compound, system, theory, remark, PE vs. resting slab + distant projectile [eV]
α-cristobalite SiO2(101) bearing 4.9 single silanols per nm² plus 2.5 added HCl per nm², "one impact of a neutral 50 eV Ar atom, incident along the normal, on a line that passes 1.64 Å from O 0.3 Å below the top and 1.97 Å from H at the top, slab at 0 K, at the moment of the greatest force on the projectile", PBEsol on r2SCAN geometries, "not checked against measurements; one trajectory, not a mean", 21.16
adsorbate-free TiN(100), "one impact of a neutral 25 eV Cl atom, incident along the normal, aimed at a point 0.1 Å from the highest Ti atom, on a line that passes 0.10 Å from Ti 0.2 Å below the top and 0.10 Å from N 2.2 Å below the top, slab at 0 K, at the moment of the greatest force on the projectile", RPBE on r2SCAN geometries, "not checked against measurements; one trajectory, not a mean", 17.13
Cl-Si(100)(2×1) with one Si-Cl bond on each dimer atom, "one impact of a neutral 50 eV Xe atom, incident along the surface normal, aim point 0.1 Å from the topmost Si, trajectory 0.75 Å from Cl (1.9 Å above the top) and 0.10 Å from a top Si, T = 0 K, at peak force on the projectile", HSE06 on r2SCAN geometries, "not checked against measurements; one trajectory, not a mean", 11.47